Compound  Space group  System  Theory  Remark  Result
a vacancy of O at the 180° domain wall on (10-10) in wurtzite ZnO  -  the zigzag inversion boundary IDB*, charge +2, one defect per 201 Å² of wall, wall moving held flat  HSE06 on r2SCAN+rVV10 geometries  not checked against measurements  barrier for the same area of wall without the defect 2.872 eV
wurtzite GaN  P63mc  interstitial Mo, net spin 2 μB at charge +2 and 1 μB at charge +1  DD-r2SCAN  -  mass-weighted displacement ΔQ between the charge states (+2/+1) 5.55 amu^½ Å; largest displacement of an atom between the charge states (+2/+1) 0.50 Å
hydrogenated amorphous silicon carbon nitride (SiCN:H) with 39 at.% H (model composition Si36N22C28H54)  -  reaction Si-CH3 + HBr → Si-Br + CH4 of one molecule with one Si-CH3 bond, one typical bond, r = 1.86 Å, θ(Si–C–X) = 110°/111°/112°, nearest neighbors of attacked Si: 2 N and 2 C, of leaving C: 3 H and 1 Si  r2SCAN+rVV10  not checked against measurements; the glass is a bond-switching model  energy of the molecule beside the bond before it reacts (relative to the free gas and the empty glass) -0.27 eV
amorphous indium-gallium oxide (3:1 In:Ga)  -  O atom (neighbours Ga at 1.88 Å (which has 4 O), Ga at 1.94 Å (5 O), In at 2.12 Å (5 O); 2.93 Å from the defect) at an O vacancy (charge 0; the missing O was bonded to 3 In and 1 Ga; nearest metals Ga at 1.6 Å, In at 1.9 Å, In at 2.4 Å, In at 2.5 Å and In at 3.7 Å), broadening width 1 eV, energies corrected to reproduce the experimental peak in ZnO  LAK with a full core hole on r2SCAN geometries  such values missed their lab check; a learned potential made the glass  onset of the O K-edge absorption (where the cross-section reaches 0.25 Mb) 531.40 eV; centroid of the O K-edge absorption (over 528 to 548 eV) 539.16 eV; peak energy of the O K-edge absorption (1st of 5 peaks) 532.8 eV; peak energy of the O K-edge absorption (2nd of 5 peaks) 534.7 eV; peak energy of the O K-edge absorption (3rd of 5 peaks) 539.7 eV; peak energy of the O K-edge absorption (4th of 5 peaks) 541.6 eV
TiCl4 adsorbed at the bare (001) face of monoclinic ZrO2  -  coverage 0.93 × 10¹⁴ cm⁻², molecular state  r2SCAN+rVV10  not checked against measurements; the surface is metastable, as it has a lower form; at best metastable, as a reacted form is lower in r2SCAN+rVV10  adsorption energy (negative if bound) -3.04 eV
isolated neutral Sn–Hg atom pair  -  most stable electronic state found, plus sign indicates excess positive charge on the Hg side  scalar-relativistic r2SCAN  -  dipole moment (0.9 Å apart) -1.32 D; dipole moment (1 Å apart) -0.41 D; dipole moment (1.1 Å apart) 0.35 D; dipole moment (1.2 Å apart) -0.61 D; dipole moment (1.3 Å apart) -0.56 D; dipole moment (1.4 Å apart) -0.11 D
the reaction CCC(C)O* → CCO* + C2* on Mo(321)  -  -  harmonic transition-state theory on RPBE//rev-vdW-DF2  -  log10 of the forward rate constant in s⁻¹ (200 °C) 11.1; log10 of the forward rate constant in s⁻¹ (300 °C) 11.4; log10 of the forward rate constant in s⁻¹ (400 °C) 11.7; log10 of the backward rate constant in s⁻¹ (300 °C, per site at unit coverages) 5.6
isolated neutral Ar–La atom pair  -  most stable electronic state found, plus sign indicates excess positive charge on the La side  scalar-relativistic r2SCAN  -  dipole moment (3.25 Å apart) -1.29 D; dipole moment (3.5 Å apart) -1.03 D
gas-phase dissociation GaH(NMe2) → Ga(NMe2) + H  -  -  B2GP-PLYP-D3(BJ)//ωB97X-D3(BJ)  not checked against measurements  bond dissociation energy at 0 K 1.25 eV
the aqueous oxidation of the Ge-Si bond of GeH-Si at a corner of a ten-atom cage cut from silicon and capped with H, as on a (111) face, with Si elsewhere (a cluster model of SiGe) by H2O2  -  3 further explicit waters, etchant at 1 mol/L, multistep oxidation  ωB97M-V/SMD//B3LYP-D4  this method missed its lab check; ωB97M-V's barriers for Ge and SiGe are far above those from measured etch rates  Gibbs energy barrier at 25 °C (largest rise from the reactants or any minimum reached first) 125.5 kJ/mol; log10 of the Eyring rate per bond in s⁻¹ (25 °C, 1 mol/L of etchant) -9.2; log10 of the second-order Eyring rate constant per bond in L mol⁻¹ s⁻¹ (25 °C, dilute limit) -9.2
scandium replacing aluminum paired with oxygen replacing nitrogen at the 180-degree domain wall on (21-30) in wurtzite AlN  -  IDB*, kink density 1 per 2.5 cells, wall displacement via kink migration, defect charge state q = +1, located at (0.333, 0.667, 0) and (-0.333, 0.333, 0) in the non-polar reference (parent) cell, wall coverage one per 82 Å²  r2SCAN+rVV10  not checked against measurements; uncorrected for its images' field, which can attract the wall  highest overall climb for the wall to pass the defect (easier direction) 1.269 eV; highest overall climb for the wall to pass the defect (harder direction) 1.271 eV
gas-phase reaction Al(OMe)3 + NH3 → Al(NH2)(OMe)2 + MeOH  -  -  CCSD(T)//PBE0-D3(BJ)  not checked against measurements  reaction enthalpy at 298 K 43.8 kJ/mol
TaF5(ads) on nitrogen-terminated ε-TaN(10-11)  -  -  detailed balance with unit sticking on optB88-vdW//rev-vdW-DF2  the same calculation in rev-vdW-DF2 missed its lab check on binding energies; some starts fell apart, so it may be short-lived  log10 of the desorption rate constant in s⁻¹ (200 °C) -18.2; log10 of the desorption rate constant in s⁻¹ (300 °C) -11.9; log10 of the desorption rate constant in s⁻¹ (400 °C) -7.5
the gas-phase dissociation Si(O)H2 → Si(O)H + H  -  -  ωB97M-V//ωB97X-D3(BJ)  not checked against measurements  bond dissociation energy at 0 K 3.50 eV
isolated neutral Li–Hf atom pair  -  lowest-energy state found, with respect to the isolated atoms  scalar-relativistic Hartree-Fock  not checked against measurements  interaction energy (0.125 Å apart) 9115.0 eV; interaction energy (0.15 Å apart) 6515.5 eV; interaction energy (0.2 Å apart) 3605.4 eV; interaction energy (0.25 Å apart) 2177.3 eV; interaction energy (0.3 Å apart) 1413.8 eV; interaction energy (0.35 Å apart) 965.7 eV
gas-phase protolysis WH2Cp2 + N2H4 → WH(NH2NH)Cp2 + H2  -  -  transition-state theory with Eckart tunneling on ωB97M-V//ωB97X-D3(BJ)  this method missed its lab check on rates  log10 of the rate constant in cm³ molecule⁻¹ s⁻¹ (100 °C, high-pressure limit) -50.1; log10 of the rate constant in cm³ molecule⁻¹ s⁻¹ (200 °C, high-pressure limit) -42.5; log10 of the rate constant in cm³ molecule⁻¹ s⁻¹ (300 °C, high-pressure limit) -37.5; log10 of the rate constant in cm³ molecule⁻¹ s⁻¹ (400 °C, high-pressure limit) -33.9
low quartz (SiO2)  -  As_{Si}-F_{O}, q = +1, S = 1/2, approximately C1 symmetry  HSE06 hybrid DFT  this charge is never the stable one  net spin on all the As atoms 0.41 electrons; net spin on all the F atoms 0.00 electrons; net spin on all the O atoms 0.59 electrons; net spin on all the Si atoms 0.01 electrons
gas-phase dissociation InH3(NHMe2)⁻ (in loosely held pieces) → InH2(NHMe2)⁻ (as loosely held pieces) + H  -  -  ωB97M-V//ωB97X-D3(BJ)  not checked against measurements; the ion is at best metastable; a dipole-bound anion wouldn't show in this basis  dissociation energy at 0 K 2.17 eV
amorphous Al2O3 with 7.2 OH groups/nm²  -  N atom (in C8H25MoN4; bonded to 2 C and Mo; accepting an H bond from O) of reacted Mo(NMe2)4 (turned into C8H25MoN4 (with H from the slab, on O)), θ = 0.90 nm⁻²  PBEsol ΔSCF on r2SCAN+rVV10 geometries  not checked against measurements; one small patch, and a learned potential made the glass; the surface is metastable, as it has a lower form; other products may be lower  core-level N 1s binding-energy shift (relative to N bonded to 2 C and Mo in gaseous Mo(NMe2)4) 0.36 eV
HfZrO4  P-1  Sb on Zr's site, an ordered alloy  DD-RSH-CAM  -  distance from the Sb atom to its nearest neighbour, O (charge +1) 1.94 Å; displacement of the Sb atom from the lattice site (charge +1) 0.18 Å; distance from the Sb atom to its nearest neighbour, O (charge -1) 2.02 Å; displacement of the Sb atom from the lattice site (charge -1) 0.21 Å
baddeleyite-type HfO2  -  C_{O}-Mg_{Hf}, charge +2, on the O site with 3 Hf at 2.04 to 2.14 Å, atom: O with 1 C at 1.31 Å, 1 Mg at 2.23 Å and 2 Hf at 2.42 to 2.63 Å, 1.3 Å from the defect  PBEsol ΔSCF on r2SCAN geometries  such values missed their lab check  core-level O 1s binding-energy shift (relative to the same site in the perfect crystal) 2.68 eV; core-level O 1s binding-energy shift (relative to the mean over O's sites in the perfect crystal) 2.44 eV
reaction Ru(Me-amd)2(CO)2* + H* → Ru(Me-amd)(CO)2* + HMe-amd* on Ru(10-11)  -  HMe-amd: N,N'-dimethylacetamidine, Me-amd: N,N'-dimethylacetamidinate  RPBE//rev-vdW-DF2  the saddle is only one stage's, and another may be higher; DFT didn't follow the whole path  activation barrier from the separately adsorbed reactants 1.42 eV
Si0.5Ge0.5(100)-(2×1), with one H on each dimer atom  -  band of the bend of SiH bonded to three Ge (2 modes per cell) at the reacting site before the step Si-H* + SiMe3(NMe2) → Si-SiMe3* + HNMe2, 1.2 nm² cell  DFT (PBEsol)  not checked against measurements; one random arrangement of the alloy  infrared intensity (per cell, field normal to the surface) 0.3 km/mol
bulk ScF3  Pm-3m  etch reaction ScF3(s) + 2 HCl(g) → ScFCl2(g) + 2 HF(g)  RPBE//r2SCAN+rVV10  only r2SCAN+rVV10 has a lab check's verdict  overall reaction energy per atom removed 2.79 eV
an O vacancy with added H near the interface of SiO2 on the polar faces of 4H-SiC  -  0.9 Å into the amorphous SiO2 from interface 1, the Si face, (0001), of 4H-SiC against SiO2  r2SCAN meta-GGA  one site in one model; shallow levels aren't counted; the passivant doesn't stay bonded at the defect  stable charge with the Fermi level at the VBM of 4H-SiC 1 e; stable charge with the Fermi level at the CBM of 4H-SiC -1 e
amorphous In-Ga-Zn oxide (In:Ga:Zn = 3:1:2)  -  O atom (of a hydroxyl; neighbours In at 2.17 Å (which has 6 O), In at 2.19 Å (5 O); H at 0.981 Å; 0.98 Å from the defect) at interstitial H (charge -1; as a hydroxyl; nearest metals In at 2.6 Å, In at 2.7 Å, In at 3.0 Å, In at 3.0 Å and In at 3.1 Å)  HSE06 on r2SCAN geometries  such values missed their lab check; a learned potential made the glass; the structure isn't a minimum in HSE06; it may ionize in a larger cell; metals trap two of the electrons, and in HSE06 such forms are almost never as stable as charge +1; includes a lasting rearrangement of the glass  quadrupole coupling C_Q of ¹⁷O -5.68 MHz; field-gradient asymmetry η 0.60
aqueous C2H3O3⁻  -  singlet, protonated at alcohol O; ligand, in any protonation state: glycolate  B3LYP-D4/C-PCM with no outer waters  -  highest harmonic wavenumber 3590 cm-1
bare W(110) slab  -  recoil ejection of W from the surface, kick along the outward normal to the W atom, which has 10 W-W bonds to the surface and is outermost, 0.85 nm² cell at 0 K  r2SCAN molecular dynamics  this method missed its lab check on differences between elements' cohesive energies; the free atom's calculated spin isn't the real one's; from the kinematics of one elastic head-on hit from behind, so not a sputtering threshold  minimum He ion energy to give the threshold recoil 128 eV; minimum Ne ion energy to give the threshold recoil 29.9 eV; minimum Ar ion energy to give the threshold recoil 18.2 eV; minimum Kr ion energy to give the threshold recoil 12.4 eV; minimum Xe ion energy to give the threshold recoil 11.0 eV; minimum electron energy to give the threshold recoil 572 keV
polar orthorhombic (Pca21) Hf0.5Zr0.5O2 with N on 3.12% of the anion sites and compensating vacancies on 1.56% of the O sites  -  stress-free, one quasi-random Hf16Zr16O61N2 cell, lowest unconstrained path found for polarization reversal in 32 formula units  DFT-LDA  not checked against measurements  switching barrier 39.5 meV per formula unit
Si  -  Zn_{i} center, charge +1, spin 1/2, about Td symmetry, nucleus: Si with 4 Si at 2.36 to 2.42 Å and 1 Zn at 2.76 Å, 2.76 Å from the atom with the most spin, mean of 6 alike  HSE06 hybrid DFT  probably depends on the cell's size  net spin on the atom (in its Voronoi cell) 0.016 electrons; net s spin on the atom (in its PAW sphere) 0.003 electrons; net p spin on the atom (in its PAW sphere) 0.001 electrons; net d spin on the atom (in its PAW sphere) 0.002 electrons
gaseous Pt(acac)  -  name: (acetylacetonato)platinum  ωB97M-V without VV10//ωB97X-D3(BJ)  -  dipole moment 1.66 D
β-Si3N4(0001) with 6.0 NH2 and 6.0 NH per nm²  -  reaction N-H* + WCl5 → N-WCl4* + HCl (first ligand exchange), 1.50 nm² cell  rev-vdW-DF2//r2SCAN+rVV10  not checked against measurements; includes a rearrangement after desorption; other bonds change too  desorption energy of the gaseous product -0.68 eV